At the r2SCAN ΔSCF on r2SCAN+rVV10 geometries level, the bare (1-102) surface of α-Al2O3 (remark: its calibration, in a metal, may not carry over) shows a bulk-like Al 2p3/2 binding energy at about 4 Å depth (vacuum-level reference, calibrated using one measured line) of 79.17 eV.